chalcopyrite silver aluminum sulfide
functional: PET-OMAD-S (machine-learned potential)
Debye temperature (elastic): 262.2 K